DFT results

platinum(111)/InGaN$_{2}$(010) [wurtzite (10-10)] stack
functional: r2SCAN+rVV10 with HSE06 band edges
remark: this method failed a lab check: a barrier's change between two metals on one substrate
n-type Schottky barrier height: 0.459 eV
p-type Schottky barrier height: 1.14 eV

monolayer SnSe2 on PdBi2
functional: r2SCAN+rVV10 with HSE06 band edges
remark: this method failed a lab check: a barrier's change between two contacts, against spectra
n-type Schottky barrier height: 0.0622 eV
p-type Schottky barrier height: 1.37 eV

body-centered cubic tungsten(110)/indium nitride (10-10) stack
functional: r2SCAN+rVV10 with HSE06 band edges
remark: this method failed a lab check: a barrier's change between two metals on one substrate
n-type Schottky barrier height: -0.640 eV
p-type Schottky barrier height: 1.32 eV

niobium-germanium(110)/zinc-blende boron nitride (110) stack
functional: r2SCAN+rVV10 with HSE06 band edges
remark: this method failed a lab check: a barrier's change between two metals on one substrate
n-type Schottky barrier height: 2.99 eV
p-type Schottky barrier height: 2.80 eV

lanthanum disilicide/gallium antimonide (100) interface
functional: r2SCAN with HSE06 band edges
remark: this method failed a lab check: a barrier's change between two contacts on one III–V crystal; this method failed a lab check: a barrier's change between two nitrides or other such compounds on Si or Ge
n-type Schottky barrier height: -0.117 eV
p-type Schottky barrier height: 0.655 eV

gold(110)/iridium triarsenide (110) stack, fit 3
functional: r2SCAN+rVV10 with HSE06 band edges
remark: this method failed a lab check: a barrier's change between two metals on one substrate
n-type Schottky barrier height: 1.03 eV
p-type Schottky barrier height: -0.297 eV

scandium arsenide (100)/Cs$_{2}$PtC$_{2}$(10-10) stack
functional: r2SCAN+rVV10 with HSE06 band edges
remark: this method failed a lab check: a barrier's change between two metals on one substrate
n-type Schottky barrier height: 1.33 eV
p-type Schottky barrier height: 0.183 eV

tantalum(110)/La$_{2}$TiO$_{5}$(001) stack, fit 2
functional: r2SCAN+rVV10 with HSE06 band edges
remark: this method failed a lab check: a barrier's change between two metals on one substrate
n-type Schottky barrier height: 1.08 eV
p-type Schottky barrier height: 4.01 eV

Pnma NiSi(111) on C2/c Al2Ge2O7(100)
functional: r2SCAN+rVV10 with HSE06 band edges
remark: this method failed a lab check: a barrier's change between two metals on one substrate
n-type Schottky barrier height: 2.52 eV
p-type Schottky barrier height: 3.14 eV

potassium bromide (110) (rock salt type) with an aluminum(111) overlayer
functional: r2SCAN+rVV10 with HSE06 band edges
n-type Schottky barrier height: 2.04 eV

Lu$_{3}$Si$_{5}$/germanium(111) interface
functional: r2SCAN with HSE06 band edges
n-type Schottky barrier height: 0.284 eV
p-type Schottky barrier height: 0.368 eV

Ba$_{3}$SnO(100)/antimony selenide (100) stack, fit 3
functional: r2SCAN+rVV10 with HSE06 band edges
remark: this method failed a lab check: a barrier's change between two metals on one substrate
n-type Schottky barrier height: 0.623 eV
p-type Schottky barrier height: 0.718 eV

copper(100)/indium phosphate (010) stack
functional: r2SCAN+rVV10 with HSE06 band edges
remark: this method failed a lab check: a barrier's change between two metals on one substrate
n-type Schottky barrier height: 1.51 eV
p-type Schottky barrier height: 3.02 eV

yttrium monosilicide (001)/SrTa$_{4}$O$_{11}$(11-20) stack
functional: r2SCAN+rVV10 with HSE06 band edges
remark: this method failed a lab check: a barrier's change between two metals on one substrate
n-type Schottky barrier height: 0.725 eV
p-type Schottky barrier height: 4.19 eV

Cmmm BiTi8O7(010) on P63/mmc BaAgP(0001)
functional: r2SCAN+rVV10 with HSE06 band edges
remark: this method failed a lab check: a barrier's change between two metals on one substrate
n-type Schottky barrier height: 0.916 eV
p-type Schottky barrier height: -0.181 eV

hafnium(10-11)/ε-GaSe(0001) stack, fit 2
functional: r2SCAN+rVV10 with HSE06 band edges
remark: this method failed a lab check: a barrier's change between two metals on one substrate
n-type Schottky barrier height: 0.992 eV
p-type Schottky barrier height: 0.788 eV